Task: estimate the r²SCAN+rVV10 result for the C2H2 adsorption complex on clean Co(0001) (1.19 intact molecules per nm²).
Answer: shortest adsorbate–surface C–Co distance 2.00 Å, maximum change in C–C bond length upon adsorption 0.190 Å and largest-magnitude change in C-H bond length on adsorption (signed) 0.030 Å

Task: estimate the rev-vdW-DF2 result for Co(EtCp)2 adsorbed on Al/Co-terminated CoAl(110).
Answer: shortest C-Co distance (adsorbate C, surface Co) 2.08 Å, shortest C-Al distance (adsorbate C, surface Al) 2.41 Å, shortest H-Co distance (adsorbate H, surface Co) 1.69 Å, longest C–C bond in the adsorbed species 1.53 Å, longest Co–C bond in the adsorbed species 2.29 Å and r(C–H) within the adsorbate 1.19 Å